r2SCAN gives ordered Ge0.8Sn0.2 (C2/m, #12) a formation energy of 0.03 eV/atom.
HSE03 predicts that Mo substituting for Hf (next to 6 N) in Hf2Nb2CN3 (P4/mmm) (1 in 8) has a density of states within about 0.4 eV of the Fermi level of 0.300 states/eV per atom.